Calculations on Bi2Te5 (Fdd2) with LDA yield a mean atomic volume of 35.7 Å^3/atom.
With AM05, we obtain for Sr2BiF2 (I4/mmm) a DOS near EF (about ±0.2 eV) of 0.150 states/eV per atom.
Calculations on trigonal HfTe6Ti2 (P-31m, No. 162) (-1% isotropic strain within the (0001) plane) with HSE06+D3(BJ) yield a mean atomic volume of 25.4 Å^3/atom.
With HSE06, we obtain for orthorhombic Al2In2NP3 (Pmm2, No. 25) ([010] axis strained uniaxially by -1.5%) a mean atomic volume of 19.7 Å^3/atom.
Calculations on orthorhombic AgAl2Co4Cu (Cmmm, No. 65) with HISS yield a total magnetic moment per atom of 0.91 μB per atom.
With PET-OMat-S (machine-learned potential), we obtain for orthorhombic AgCu3Nb6 (Amm2, No. 38) a wavenumber of the lowest-lying optical phonon at the Brillouin zone centre (negative if imaginary) of 50.05 cm⁻¹.
With HSE06, we obtain for orthorhombic CPbSi4 (Imm2, No. 44) ([010] axis strained uniaxially by -3.6%) a mean atomic volume of 18.8 Å^3/atom.
Calculations on cubic AlCuPtTa (F-43m, No. 216) with LDA yield a ΔEf of -0.40 eV per atom.
With r²SCAN, we obtain for orthorhombic BiGeY (Cmcm, No. 63) a ΔEf of -0.66 eV per atom.
With LDA, we obtain for cubic Al7Zr (Fm-3m, No. 225) (remark: doubtful) a DOS near EF (about ±0.2 eV) of 0.581 states/eV per atom.
Calculations on tetragonal Al2CuLiSe4 (I-4, No. 82) with LAK yield a calculated electronic band gap of 2.57 eV.
With rev-vdW-DF2, we obtain for RhSn2 (Fm-3m) a DOS near EF (about ±0.2 eV) of 0.441 states/eV per atom, an average vF of 7.627 10⁵ m/s, a Voigt–Reuss–Hill shear modulus of 27.05 GPa, a Young's modulus E in the Hill approximation of 73.81 GPa, a C11 of 135.7 GPa and a C12 of 67.92 GPa.